When an In atom (with a share of the trapped electrons; neighbours O at 2.13, 2.13, 2.27, 2.48 and 2.59 Å; nearest metal Zn at 2.86 Å; 4.5 Å from the defect) at interstitial H (charge -1; as a hydroxyl; nearest metals Zn at 2.4 Å, Ga at 2.5 Å, Ga at 2.6 Å, In at 2.8 Å and Ga at 2.8 Å) in amorphous In-Ga-Zn oxide (In:Ga:Zn = 2:1:2) is calculated with r2SCAN (remark: such values missed their lab check, which had only other elements; a learned potential made the glass; the structure isn't a minimum in HSE06; it may ionize in a larger cell; metals trap two of the electrons, and in HSE06 such forms are almost never as stable as charge +1; includes a lasting rearrangement of the glass; the sign means little, as η is near 1), the ¹¹⁵In quadrupolar coupling constant C_Q is 191 MHz and the quadrupolar asymmetry is 0.97.
When gaseous AlH2(NEt2) (name: (diethylamido)dihydridoaluminium) is calculated with B2GP-PLYP-D3(BJ)//ωB97X-D3(BJ) (remark: not checked against measurements; the ion is at best metastable), the electron affinity E(optimized neutral) − E(optimized anion) is -0.12 eV and the first VDE of the corresponding monoanion is 0.54 eV.
When the etch step (*N)2(*NH)SiCl + HF(g) → (*N)2(*NH)SiF + HCl(g) (HF replacing Cl) on β-Si3N4(0001) surface with 6.0 NH2 groups and 6.0 NH groups per nm² (1.50 nm² cell) is calculated with transition-state theory on HSE06-D3(BJ)//r²SCAN+rVV10 with a CCSD(T) cluster correction (remark: r2SCAN+rVV10 missed its lab check on barriers), the log₁₀[r(1 Torr, 25 °C)/s⁻¹] for reaction from the gas phase (r per free site) is -19.3, the log₁₀[r(1 Torr, 250 °C)/s⁻¹] for reaction from the gas phase (r per free site) is -9.6, the log₁₀[r(1 Torr, 600 °C)/s⁻¹] for reaction from the gas phase (r per free site) is -4.3, the log10 of the rate constant in s⁻¹ for reaction from the adsorbed state at 25 °C is -16.1, the log10 of the rate constant in s⁻¹ for reaction from the adsorbed state at 250 °C is -3.6 and the log10 of the rate constant in s⁻¹ for reaction from the adsorbed state at 600 °C is 2.9.
When t-Hf0.5Zr0.5O2:Ga (P42/nmc) with 6.25% Ga on the cation sublattice and 1.56% charge-compensating V_O on the O sublattice (clamped to the polar phase's (001) plane at 0% biaxial strain, in its own lowest orientation, one quasi-random Hf15Zr15Ga2O63 cell) is calculated with LDA (remark: not checked against measurements; the tetragonal cell is distorted, and is tetragonal only on average), the smallest of the three pseudocubic lattice parameters is 4.986 angstrom, the intermediate pseudo-cubic cell parameter is 5.013 angstrom and the longest pseudocubic axis is 5.185 angstrom.
When the reaction Si-H* + MoO2Br2 → Si-Br* + MoHO2Br on Si(100)-(2×1), with one H on each dimer atom (1.18 nm² cell, gas at 10 Pa) is calculated with transition-state theory on optB88-vdW//r²SCAN+rVV10 (remark: r2SCAN+rVV10 missed its lab check on sticking probabilities; with estimated vibrations), the log10 of the net rate per site in s⁻¹ at 150 °C, ignoring competing reactions is -7.1, the log10 of the net rate per site in s⁻¹ at 250 °C, ignoring competing reactions is -6.0, the log10 of the net rate per site in s⁻¹ at 350 °C, ignoring competing reactions is -5.2 and the log10 of the net rate per site in s⁻¹ at 450 °C, ignoring competing reactions is -4.6.
When the Au adatom on the S side of free-standing monolayer Janus 2H-WSSe is calculated with HSE06 (remark: not checked against measurements), the binding energy of the free neutral atom to the sheet (positive if bound) is 0.41 eV.
When the reaction HfCl4 → HfCl3* + Cl* at a full inhibitor layer of pyridine (bound by pyridine → pyridine*; 2.5 per nm²) on bare Ru(0001) (1.57 nm² cell, gas at 10 Pa) is calculated with transition-state theory on r²SCAN+rVV10 (remark: not checked against measurements; the inhibitors move aside, over an unknown barrier; the product can fall back, so it assumes a further step that takes 1 s; with estimated vibrations), the log10 of the net rate per site in s⁻¹ at 150 °C, ignoring competing reactions is 4.2, the log10 of the net rate per site in s⁻¹ at 250 °C, ignoring competing reactions is 4.1 and the log10 of the net rate per site in s⁻¹ at 350 °C, ignoring competing reactions is 3.0.
When dissociation of adsorbed TiF3 into TiF2* and F* on Si-terminated C54 TiSi2(111) is calculated with r²SCAN+rVV10//rev-vdW-DF2 (remark: the same calculation in rev-vdW-DF2 missed its lab check; the saddle has no imaginary mode on a rigid slab), the barrier height from the adsorbed reactant to the transition state is 0.60 eV.
When Zr(NMe2)4 adsorbed on fluorinated α-Al2O3(0001), with 15.3 bridging F per nm² (coverage 0.73 per nm², intact) is calculated with r²SCAN+rVV10, the slab deformation energy is 0.00 eV, the distortion energy of the adsorbate, E_dist,ads is 0.10 eV, the interaction energy of the strained adsorbate and surface in the distortion/interaction analysis is -0.68 eV and the change in nonlocal dispersion energy on adsorption is -0.58 eV.
When ThCr2Si2-type BaNi2As2 (r2SCAN structure) is calculated with r²SCAN+SOC, the ρ₀λ product along a (constant mean free path approximation) is 8.99 ×10⁻¹⁶ Ω m², the (ρ₀λ)_c, constant mean free path is 30.1 ×10⁻¹⁶ Ω m² and the ρλ product (constant mean free path, from the direction-averaged conductivity) is 11.7 ×10⁻¹⁶ Ω m².
When Ca3Cu2Al7 (space group R-3m) (r2SCAN structure) is calculated with r2SCAN, the G/A (ballistic) across (0001) is 0.346 ×10¹⁵ S/m², the G/A (ballistic) across (10-10) is 0.511 ×10¹⁵ S/m², the G/A (ballistic) across (11-20) is 0.522 ×10¹⁵ S/m² and the G/A (ballistic) across (10-11) is 0.506 ×10¹⁵ S/m².
We ran ωB97M-V/C-PCM//B3LYP-D4 with no outer waters on [La(H2O)9]3+ + C5H7O2- = [La(C5H7O2)(H2O)7]2+ + 2 H2O (aqueous) (ligand, in any protonation state: acetylacetonate) (remark: the same calculation in ωB97M-V/SMD missed its lab check) and found that its log K for binding at 25 °C is 19.7.
When Ruddlesden-Popper Sr3Ti2O7 with Ti-site Sn substitution (x = 2/2 per formula unit) (lowest arrangement found, stress-free, space group P21/m, the ideal Ruddlesden-Popper cell's axes a ≤ b) is calculated with LDA (remark: the same calculation in PBEsol on the r2SCAN+rVV10 structure missed its lab check), the ε∞ along a is 4.59, the optical dielectric constant along the b axis is 4.59 and the optical permittivity ε∞ along c is 4.54.
When the vapor-phase ligand metathesis of NbF5 with Si2H6 giving NbHF4 and SiH3SiH2F is calculated with ωB97X-D3(BJ), the ΔS‡ (298 K, 1 bar, singlet path, vs. separated reactants) is -154.4 J/(mol K) and the ZPE contribution to ΔH‡ relative to the separated reactants on the singlet surface is 6.4 kJ mol⁻¹.
We ran ωB97M-V//ωB97X-D3(BJ) on gaseous WH2⁺ (rearranged, cation of: tungsten dihydride) and found that its spin multiplicity of the ground state is 6.
We ran r²SCAN+rVV10 on one Sb atom on free-standing monolayer h-BN with a six-atom hole (one ring) whose 6 rim atoms each carry one H (remark: this method missed its lab check; a lower state that displaces an atom of the sheet isn't counted) and found that its E_ads at the most favorable site, referenced to the isolated atom, positive for binding is 0.20 eV, its E_f at the lowest-energy site (μ_Sb = bulk Sb) is 2.59 eV and its ΔE at the most stable site, relative to an adatom on the defect-free sheet is -0.04 eV.
We ran ωB97M-V/SMD//B3LYP-D4 with no outer waters on [Ta(H2P2O7)(OH)3(H2O)](aq) (distorted octahedral, singlet, ligand bound by 2 phosphoryl O, protonated at phosphoryl O ×2; ligand, in any protonation state: pyrophosphate) and found that its ε_HOMO is -11.200 eV, its energy of the lowest unoccupied molecular orbital (which may be diffuse) is 0.581 eV, its ΔG_solv (implicit solvent) is -177.5 kJ mol⁻¹ and its net dipole moment is 10.86 D.
When the product complex of the gas-phase reaction Si(CH3)3(NHSi(CH3)3) + HOSiH2OSiH2OH → Si(CH3)3(OSiH2OSiH2OH) + Si(CH3)3(NH2) (singlet; path: proton relay through the neighboring OH; second reactant: a molecular model of a pair of neighbouring silanols; surface modeled: silica) is calculated with ωB97M-V//ωB97X-D3(BJ) (remark: not checked against measurements), the ΔH_298 with respect to the isolated reactants is -101.6 kJ mol⁻¹.
When GaAs (F-43m) with Se on 1.56% of the As sites (3.4×10²⁰ cm⁻³) (periodic array of neutral dopants, at the undoped r2SCAN lattice, no spin-orbit coupling) is calculated with r2SCAN (remark: not checked against measurements), the band velocity at the Fermi surface normalized to the undoped band's (corrected for the dopant array's band folding) is 0.97, the spectral weight of the unfolded band at the Fermi surface is 98 %, the relative Se weight in the band's Fermi-surface states is 3.5 % and the site-projected band weight at the Fermi surface (replaced atom, before doping) is 0.6 %.
We ran ωB97M-V//ωB97X-D3(BJ) on gaseous Ta(NMe2)2 (name: bis(dimethylamido)tantalum) and found that its Ta(5d) character of the attached electron's orbital at the anion's equilibrium geometry is 94 % and its root-mean-square radius of the excess electron's orbital at the optimized anion geometry is 1.5 angstrom.
We ran r²SCAN+rVV10//rev-vdW-DF2 on the reaction AlH(iPr-amd)* → Al(iPr-amd)* + H* on Al/Ni-terminated NiAl(110) (iPr-amd: N,N'-diisopropylacetamidinate) (remark: the same calculation in rev-vdW-DF2 missed its lab check) and found that its barrier height from the adsorbed reactant to the transition state is 0.10 eV.
When a fluorine interstitial in hexagonal tantalum disilicide (space group P6222, no. 180) (under 1 bar of F2, if no compound forms) is calculated with RPBE on rescaled r²SCAN geometries (remark: not checked against measurements), the common logarithm of the equilibrium F-to-host atom ratio in solid solution at 100 °C is -23.0, the common logarithm of the equilibrium F-to-host atom ratio in solid solution at 400 °C is -14.7 and the common logarithm of the equilibrium F-to-host atom ratio in solid solution at 800 °C is -10.7.
When the dipolar dissociation (DD) channel e⁻ + OsOF → F⁻ + [OsO]⁺ + e⁻ (gas phase) is calculated with r²SCAN-D4//ωB97X-D3(BJ) (remark: not checked against measurements; a ground state's spin is unsure), the thermochemical onset at 0 K is 10.75 eV.
We ran HSE06 on O vacancy decorated with 2 H atoms near the amorphous Al2O3/amorphous InGa3Zn2O8 interface (5.2 Å into the amorphous Al2O3 from interface 1) (remark: one site in one model; one charge is only metastable; the passivant doesn't stay bonded at the defect; this method missed its lab check) and found that its thermodynamic charge-state transition energy (+4/+3) measured from the valence band top of amorphous InGa3Zn2O8 is 4.53 eV and its thermodynamic charge-state transition energy (+3/+2) measured from the valence band top of amorphous InGa3Zn2O8 is 0.24 eV.
We ran PBE0-D3(BJ)//ωB97X-D3(BJ) on the gas-phase dissociative electron attachment e⁻ + Si(allyl)F3 → SiF3⁻ + allyl (remark: not checked against measurements) and found that its thermochemical onset at 0 K is 1.13 eV.
We ran PBEsol on r²SCAN geometries on slip by 1/2[1-10] on (111) in Al3Sc (space group Pm-3m) (between atomic planes 2.43 Å apart, under 3% tensile strain along the plane's normal, counting the work against that constant stress) (remark: not checked against measurements) and found that its unstable SFE with out-of-plane relaxation only is 759 mJ/m² and its γ-surface energy at the full slip vector, atoms relaxed only perpendicular to the slip plane is 432 mJ/m².
When a Zn atom (neighbours O at 1.91, 1.97, 2.07 and 2.11 Å; nearest metal Ga at 2.85 Å; 5.99 Å from the defect) at an O vacancy (charge +1; the missing O was bonded to 2 Ga and 1 Zn; nearest metals Ga at 1.1 Å, Zn at 2.1 Å, Ga at 2.8 Å, Ga at 3.0 Å and Ga at 3.2 Å) in amorphous InGaZnO4 (a-InGaZnO4) is calculated with LAK on r²SCAN geometries (remark: not checked against measurements; a learned potential made the glass; the isotropic part lacks core polarization; this form is never the stable one in HSE06), the zinc-67 isotropic hyperfine constant is -13.6 MHz, the ⁶⁷Zn hyperfine coupling Axx (smallest-magnitude principal value) is -8.3 MHz, the principal ⁶⁷Zn HFCC (middle in magnitude) is -15.7 MHz and the ⁶⁷Zn hyperfine principal value (largest in magnitude) is -16.9 MHz.
We ran r2SCAN on tetragonal tungsten disilicide (space group I4/mmm, no. 139) (C11b structure, under a constant hydrostatic pressure of 8 GPa, in tension along [100], other stresses relaxed, stress and strain counted from the hydrostatic state) and found that its min. phonon freq. (10% tensile strain, small-supercell q-points, excl. Γ acoustic modes, imaginary if < 0) is 2.93 THz and its min. phonon freq. (12.5% tensile strain, small-supercell q-points, excl. Γ acoustic modes, imaginary if < 0) is 1.73 THz.
We ran ωB97M-V//ωB97X-D3(BJ) on the gas-phase ion-pair formation e⁻ + Cr(acac)3 → Cr(acac)2⁺ + acac⁻ + e⁻ (acac: acetylacetonato) (remark: not checked against measurements) and found that its thermochemical onset at 0 K is 7.13 eV.
When the cleavage of the Si–N bond in the silicon nitride model cluster Si(OH)3-N(SiH3)2 by aqueous OH⁻ in the presence of N(CH3)4⁺ (3 further explicit waters, etchant at 1 mol/L, its parts already together, associative path) is calculated with PBE0-D3(BJ)/SMD//B3LYP-D4 (remark: this method missed its lab check), the Gibbs free energy of the reactant complex relative to the separated reactants at 25 °C is -24.6 kJ mol⁻¹, the Gibbs free energy of the first transition state (Si-O bond formation) relative to the separated reactants at 25 °C is 39.2 kJ mol⁻¹, the G_rel of the intermediate (adduct, 25 °C, separated reactants as reference) is 7.8 kJ mol⁻¹, the ΔG(TS2, Si–N cleavage + H transfer) vs. separated reactants at 25 °C is 44.0 kJ mol⁻¹ and the G(product complex) − G(separated reactants) at 25 °C is -47.0 kJ mol⁻¹.
When the reaction H* + H* → H2(g) (recombinative desorption) at neighbouring atoms of two dimers in one row (Si-H and C-H) on otherwise clean Si(001)-2×1 (2.36 nm² cell) is calculated with HSE06-D3(BJ)//r²SCAN+rVV10 (remark: r2SCAN+rVV10 missed its lab check on barriers; a state with two lone dangling bonds may have a lower, spin-polarized form), the activation barrier is 2.86 eV and the Ea,rev (from adsorbed products) is 0.92 eV.
We ran HSE06-D3(BJ)//r²SCAN+rVV10 on the reaction In(CH3)2* → InCH3* + CH3(g) (desorption of a radical) at a surface As atom at the trench's edge on β2 phase of the otherwise clean GaAs(001)-(2×4) surface (2.55 nm² cell) (remark: not checked against measurements; the surface rearranged as it relaxed) and found that its energy cost of desorption is 2.71 eV.